{"formula": "MoGeSi", "sg": "P4/nmm", "xc": "HISS", "density of electronic states g(E) within roughly 0.2 eV on either side of the Fermi level [states/eV per atom]": 0.078}
{"formula": "Sr2Pt4AlSi3", "sg": "P-4m2", "case": "neutral Pt vacancy (site 1 of 3), 30-atom cell, from the pure elements", "xc": "r2SCAN", "E_f [eV]": 1.8}
{"formula": "Ga3TeSeS", "case": "Al substituting for Ga (next to 1 Ga, 1 S and 2 Te) in a sheet, 16.7% Al", "xc": "PBEsol", "remark": "doubtful", "electron affinity [eV]": 3.8}
{"formula": "GaAlBi2", "sg": "I-42d", "xc": "r2SCAN", "cell volume per atom [A^3/atom]": 32}
{"formula": "Nb2Cr3Fe", "sg": "R-3m", "case": "Sc substituting for Nb, 1 in 8", "xc": "MACE-MPA-0 (machine-learned potential)", "ΔE_sub [eV]": 0.1}
{"formula": "ZrW6B7", "sg": "C2/c", "case": "far pair", "xc": "PBEsol", "remark": "doubtful", "energy change ΔE on forming the pair from isolated defects [eV]": 0.034}
{"formula": "A15 Ta3Au", "case": "point defect Nb_Au, 25% Nb substitution", "xc": "r2SCAN+D3(BJ)-ATM", "density of electronic states g(E) within roughly 0.4 eV on either side of the Fermi level [states/eV per atom]": 0.806}
{"formula": "Mg4RhPd2Au", "sg": "R-3m", "case": "neutral Au vacancy, 32-atom cell", "xc": "r2SCAN", "maximum atomic displacement in the host lattice [Å]": 0.062}
{"formula": "NbPt2Se3Te3", "sg": "Cm", "xc": "HSE06", "remark": "doubtful: it includes the strain energy of another functional's geometry", "formation energy from the elements [eV atom⁻¹]": -0.5}
{"formula": "BaRuIrAs2", "case": "(100) film, t ≈ 8 Å, outermost Ru atoms replaced with Rh", "xc": "HSEsol", "computed bandgap [eV]": 0.0}
{"formula": "Pt5NiGeSi2", "sg": "C2", "case": "point defect Pt_Ge^×, cell size N_atoms = 36", "xc": "r2SCAN", "density of electronic states g(E) within roughly 0.4 eV on either side of the Fermi level [states/eV per atom]": 0.347}
{"formula": "TaSe3", "sg": "P21/m", "case": "point defect Au_Ta (site 1 of 2), substituted fraction x = 1/12", "xc": "optB88-vdW", "remark": "doubtful: it includes the strain energy of another functional's geometry", "ΔE_sub [eV]": 4.4}
{"formula": "TaWN2", "sg": "Pc", "xc": "TM", "computed bandgap [eV]": 0.0}
{"formula": "Ti4MoCo3", "sg": "P4/mmm", "case": "(110) surface, slab thickness = 6.4 Å", "xc": "vdW-DF-C09", "remark": "doubtful: it includes the strain energy of another functional's geometry", "surface energy per unit area [J m⁻²]": 2.6}
{"formula": "LiCaCoH6", "sg": "F-43m", "case": "(110) surface, slab thickness = 7.1 Å", "xc": "LDA", "electron affinity [eV]": 3.4}
{"formula": "WPd4Au", "sg": "Pmmm", "case": "(110) surface, 4.5 Å film", "xc": "r2SCAN+D3(BJ)-ATM+SOC", "remark": "doubtful: the average over energy may be far from the value at the Fermi level itself, and can even change the other way", "density of electronic states g(E) within roughly 0.2 eV on either side of the Fermi level [states/eV per atom]": 0.587}